Computed values

| Formula | Space group | Case | Functional | Result | experiment |
|---|---|---|---|---|---|
| Na3TaSeS3 | R3c | - | DD-r2SCANH with spin-orbit coupling | DD-r²SCANH E_g(min. direct) − E_g(fundamental) 0.00 eV | - |
| Al3TlTe5 | P213 | - | HSE06 | theoretical E_g (direct) 1.56 eV | - |
| Ti2LiN3 | Cmcm | (110) facet | r2SCAN | surface energy 1.35 J/m2 | - |
| MnNiBi2O6 | C2/c | - | r2SCAN+U | average volume per atom 11.7 Å³ per atom | - |
| MnTiGeO5 | P-1 | - | r2SCAN+U | average volume per atom 11.7 Å³ per atom | - |
| Hf7InCsO16 | P1 | - | r2SCAN | incompressibility 121 GPa | - |
| La3Ti2Ge2Si2N11 | P42bc | - | HSE06, on the structure from r2SCAN | ε_∞ (HSE06) 5.57 | - |
| YTe2 | P4/nmm | - | r2SCAN | formation energy -1.34 eV per atom | - |
| Al3AuK2Te6 | C2/c | - | Boltzmann equation in r2SCAN | relative coherence contribution to the lattice thermal conductivity at 300 K (r2SCAN) 43 %; κ_L anisotropy (max/min) at 300 K from the r²SCAN phonon BTE 2.00; r2SCAN BTE phonon thermal conductivity κ_ph in the direction of poorest heat conduction at 300 K 0.23 W m-1 K-1; mean relative phonon linewidth at 300 K (r2SCAN) 5.2 %; BTE-calculated mean phonon thermal conductivity κ_ph at 300 K using the r²SCAN functional 0.38 W m-1 K-1 | - |
| InNb6Sb | Pm-3 | (100) facet | r2SCAN | surface energy 2.07 J/m2 | - |
| RhNi6Li2H9 | P-31m | - | r2SCAN | net spin moment 0.00 Bohr magnetons per atom | - |
| InAuSiTe4 | P222 | - | r2SCAN | formation energy -0.20 eV per atom | - |
| V2MnCo2NiSb3 | Imm2 | - | r2SCAN | formation energy -0.26 eV per atom | - |
| Ni2In-type CaF2 | - | - | r2SCAN | formation energy -4.05 eV per atom | CaF2 (fluorite, Fm-3m): formation enthalpy -1228 kJ/mol (298.15 K) |
| WTaKSi4N8 | Pmc21 | - | r2SCAN | mass per unit volume 5.87 g/cm^3; energy relative to competing phases 22 meV atom⁻¹; cohesive energy 6.07 eV per atom | - |
| SnGaDy | P63/mmc | (10-12) facet | r2SCAN | E_vac − E_F 4.08 eV | - |
| YGeSbTe4 | Pnma | temperature: 900, bands: hse06, carriers: holes, doping: 19 | AMSET without the carriers' screening of phonons (r2SCAN's bands fitted to HSE06's, with spin-orbit coupling) | AMSET-calculated hole mobility μ_h at 900 K 20 cm2/V·s; μ_h (AMSET, 900 K, second-best axis) 19 cm2/V·s; relative contribution of polar optical phonons to hole scattering in the pure crystal at 900 K 89 %; Fröhlich scattering rate for holes in the pristine material at 900 K 154.5 per ps; μ_p from AMSET at 900 K and 10¹⁹ holes/cm³ 19 cm2/V·s; electrical conductivity σ computed with AMSET for 10¹⁹ cm⁻³ hole doping at 900 K 35 S/cm | - |
| AlGaHgSiAs4 | I-4 | - | r2SCAN | modulus of rigidity 40 GPa; Young's modulus (Y) 101 GPa | - |
| TaAgTeO6 | Imma | - | HSE06 | theoretical E_g (direct) 3.88 eV | - |
| Zr6N5 | I4/mmm | - | r2SCAN | mass per unit volume 7.08 g/cm^3; energy relative to competing phases 40 meV atom⁻¹; cohesive energy 7.04 eV per atom; DOS at E_F 0.60 per eV per atom | - |
| BiZnCs | P63/mmc | - | r2SCAN+rVV10 | modulus of rigidity 15 GPa; Young's modulus (Y) 38 GPa | - |
| AgSbTe | C2/c | - | r2SCAN+rVV10 | formation energy -0.02 eV per atom | - |
| ScMo2C2H | Imm2 | spin-orbit: if heavy | isotropic Eliashberg theory in r2SCAN | superconducting T_c within the isotropic approximation to Eliashberg theory 9.3 K | - |
| SnTa2O6 | C2/c | - | r2SCANh | theoretical E_g 3.04 eV | - |